Simulation summary

PBEsol run on isolated In adatom on Pd(111) finished: shortest distance to an Pd atom at the most stable adsorption site = 2.65 Å, adsorption height at the most stable site, measured from the clean surface's topmost atom = 2.11 Å, atoms-in-molecules (AIM) charge at the lowest-energy site = 0.55 e, magnitude of the Hirshfeld atomic spin population N↑ − N↓ of the adatom at the minimum-energy site = 0.00 Bohr magnetons, E_hcp − E_fcc = -0.027 eV